TiSnO<sub>3</sub>(110) slab in I4/m, No. 87
functional: the study of adsorption in HSE06+D4 (starting from r2SCAN's structures)
E<sub>ads</sub> of OH (HSE06+D4): 1.071 eV

Co<sub>3</sub>Ni<sub>5</sub>(012) slab in P2/m, No. 10
functional: the study of adsorption in HSE06+D4 (starting from r2SCAN's structures)
E<sub>ads</sub> of OH (HSE06+D4): -0.96 eV
ΔE<sub>ads</sub> of Cl (HSE06-D4): -1.99 eV
E<sub>ads</sub>(Cl) − E<sub>ads</sub>(OH) (HSE06+D4): -1.03 eV

normal spinel MgAl<sub>2</sub>O<sub>4</sub>(100) slab
functional: the study of adsorption in HSE06+D4 (starting from r2SCAN's structures)
E<sub>ads</sub> of OH (HSE06+D4): 1.90 eV